DFT results

Crystal & Space group & Theory & Remark & ΔE_mix vs. P4/nmm SnO and P4/nmm CuO [meV per atom] \\
\hline
CuSnO2 & P4mm & r²SCAN+D3(BJ) & doubtful: the cell and its end members may not have kept one structure & 58.92 \\